According to DFT (r2SCAN), CuEuGa3 (space group I4mm) (remark: metallic, and in good metals electrons carry most of the heat) has an electronic thermal conductivity at 300 K from the Wiedemann–Franz law (PBEsol) of 39 W m-1 K-1, a B/G of 1.75, a longitudinal wave speed cL of 4.16 km s⁻¹, a S-wave velocity VS of 2.37 km s⁻¹, a vm of 2.63 km s⁻¹, a Debye temp. of 295 K and a minimum lattice thermal conductivity κ_min of 0.70 W m-1 K-1. According to DFT (r2SCAN), Al7Au3Tm (space group R-3c) (remark: metallic, and in good metals electrons carry most of the heat) has an electronic thermal conductivity κe at 300 K estimated using the Wiedemann-Franz law of 40 W m-1 K-1, a B/G of 1.69, a longitudinal wave speed cL of 5.05 km s⁻¹, a S-wave velocity VS of 2.90 km s⁻¹, a vm of 3.23 km s⁻¹, a Debye temp. of 369 K and a minimum lattice thermal conductivity κ_min of 0.89 W m-1 K-1. According to DFT (r2SCAN), Y2ScInO (space group P4/mmm) (remark: metallic, and in good metals electrons carry most of the heat) has an electronic thermal conductivity κe at 300 K estimated using the Wiedemann-Franz law of 12 W m-1 K-1, a B/G of 1.69, a longitudinal wave speed cL of 5.31 km s⁻¹, a S-wave velocity VS of 3.06 km s⁻¹, a vm of 3.39 km s⁻¹, a Debye temp. of 370 K and a minimum lattice thermal conductivity κ_min of 0.85 W m-1 K-1. According to DFT (r2SCAN), NSc3Sn (space group Pm-3m) (remark: metallic, and in good metals electrons carry most of the heat) has an electronic thermal conductivity κe at 300 K estimated using the Wiedemann-Franz law of 22 W m-1 K-1, a B/G of 1.40, a longitudinal wave speed cL of 6.69 km s⁻¹, a S-wave velocity VS of 4.05 km s⁻¹, a vm of 4.48 km s⁻¹, a Debye temp. of 513 K and a minimum lattice thermal conductivity κ_min of 1.2 W m-1 K-1. According to DFT (r2SCAN), AsGe (space group I4mm) (remark: metallic, and in good metals electrons carry most of the heat) has an electronic thermal conductivity κe at 300 K estimated using the Wiedemann-Franz law of 82 W m-1 K-1, a B/G of 1.68, a longitudinal wave speed cL of 4.64 km s⁻¹, a S-wave velocity VS of 2.67 km s⁻¹, a vm of 2.97 km s⁻¹, a Debye temp. of 323 K and a minimum lattice thermal conductivity κ_min of 0.74 W m-1 K-1. According to DFT (r2SCAN), PdSi (space group P4/nmm) (remark: metallic, and in good metals electrons carry most of the heat) has an electronic thermal conductivity at 300 K from the Wiedemann–Franz law (PBEsol) of 63 W m-1 K-1, a B/G of 2.72, a longitudinal wave speed cL of 5.58 km s⁻¹, a S-wave velocity VS of 2.77 km s⁻¹, a vm of 3.11 km s⁻¹, a Debye temp. of 382 K and a minimum lattice thermal conductivity κ_min of 1.1 W m-1 K-1. According to DFT (r2SCAN), Mg2Rh3Sc (space group P-3m1) (remark: metallic, and in good metals electrons carry most of the heat) has an electronic thermal conductivity κe at 300 K estimated using the Wiedemann-Franz law of 170 W m-1 K-1, a B/G of 2.08, a longitudinal wave speed cL of 5.54 km s⁻¹, a S-wave velocity VS of 3.00 km s⁻¹, a vm of 3.35 km s⁻¹, a Debye temp. of 401 K and a minimum lattice thermal conductivity κ_min of 1.0 W m-1 K-1. At the DFT (r2SCAN) level, AuSnY (space group P63mc) (remark: metallic, and in good metals electrons carry most of the heat) shows an electronic thermal conductivity κe at 300 K estimated using the Wiedemann-Franz law of 15 W m-1 K-1, a B/G of 1.83, a longitudinal wave speed cL of 3.96 km s⁻¹, a S-wave velocity VS of 2.23 km s⁻¹, a vm of 2.48 km s⁻¹, a Debye temp. of 257 K and a minimum lattice thermal conductivity κ_min of 0.57 W m-1 K-1. At the r²SCAN+rVV10 level, La5P4S (space group Immm) (remark: metallic, and in good metals electrons carry most of the heat) shows an electronic thermal conductivity at 300 K from the Wiedemann–Franz law (r2SCAN) of 28 W m-1 K-1, a B/G of 1.66, a longitudinal wave speed cL of 5.27 km s⁻¹, a S-wave velocity VS of 3.05 km s⁻¹, a vm of 3.38 km s⁻¹, a Debye temp. of 335 K and a minimum lattice thermal conductivity κ_min of 0.70 W m-1 K-1. At the DFT (r2SCAN) level, Hf3N4Sc2 (space group P-3m1) (remark: metallic, and in good metals electrons carry most of the heat) shows an electronic thermal conductivity κe at 300 K estimated using the Wiedemann-Franz law of 13 W m-1 K-1, a B/G of 1.47, a longitudinal wave speed cL of 6.42 km s⁻¹, a S-wave velocity VS of 3.84 km s⁻¹, a vm of 4.24 km s⁻¹, a Debye temp. of 541 K and a minimum lattice thermal conductivity κ_min of 1.4 W m-1 K-1. At the DFT (r2SCAN) level, PdSnTm (space group P-62m) (remark: metallic, and in good metals electrons carry most of the heat) shows an electronic thermal conductivity κe at 300 K estimated using the Wiedemann-Franz law of 19 W m-1 K-1, a B/G of 2.28, a longitudinal wave speed cL of 4.06 km s⁻¹, a S-wave velocity VS of 2.14 km s⁻¹, a vm of 2.39 km s⁻¹, a Debye temp. of 258 K and a minimum lattice thermal conductivity κ_min of 0.61 W m-1 K-1. According to DFT (r2SCAN), eta-Mn3N2 (remark: metallic, and in good metals electrons carry most of the heat) has an electronic thermal conductivity at 300 K from the Wiedemann–Franz law (PBEsol) of 12 W m-1 K-1, a B/G of 1.49, a longitudinal wave speed cL of 6.58 km s⁻¹, a S-wave velocity VS of 3.92 km s⁻¹, a vm of 4.34 km s⁻¹, a Debye temp. of 589 K and a minimum lattice thermal conductivity κ_min of 1.7 W m-1 K-1. At the DFT (r2SCAN) level, AgCaCuSi2 (space group I-4m2) (remark: metallic, and in good metals electrons carry most of the heat) shows an electronic thermal conductivity κe at 300 K estimated using the Wiedemann-Franz law of 84 W m-1 K-1, a B/G of 1.80, a longitudinal wave speed cL of 5.63 km s⁻¹, a S-wave velocity VS of 3.18 km s⁻¹, a vm of 3.54 km s⁻¹, a Debye temp. of 405 K and a minimum lattice thermal conductivity κ_min of 0.99 W m-1 K-1. According to r²SCAN+rVV10, CaSeTeY (space group R3m) (remark: metallic, and in good metals electrons carry most of the heat) has an electronic thermal conductivity at 300 K from the Wiedemann–Franz law (r2SCAN) of 17 W m-1 K-1, a B/G of 1.61, a longitudinal wave speed cL of 4.64 km s⁻¹, a S-wave velocity VS of 2.70 km s⁻¹, a vm of 3.00 km s⁻¹, a Debye temp. of 297 K and a minimum lattice thermal conductivity κ_min of 0.62 W m-1 K-1. At the DFT (r2SCAN) level, AuCaLaPd (space group F-43m) (remark: metallic, and in good metals electrons carry most of the heat) shows an electronic thermal conductivity κe at 300 K estimated using the Wiedemann-Franz law of 30 W m-1 K-1, a B/G of 2.98, a longitudinal wave speed cL of 3.46 km s⁻¹, a S-wave velocity VS of 1.67 km s⁻¹, a vm of 1.87 km s⁻¹, a Debye temp. of 193 K and a minimum lattice thermal conductivity κ_min of 0.45 W m-1 K-1. At the DFT (r2SCAN) level, IrNb6Ni (space group Pm-3) (remark: metallic, and in good metals electrons carry most of the heat) shows an electronic thermal conductivity κe at 300 K estimated using the Wiedemann-Franz law of 11 W m-1 K-1, a B/G of 2.25, a longitudinal wave speed cL of 5.81 km s⁻¹, a S-wave velocity VS of 3.07 km s⁻¹, a vm of 3.43 km s⁻¹, a Debye temp. of 399 K and a minimum lattice thermal conductivity κ_min of 1.0 W m-1 K-1.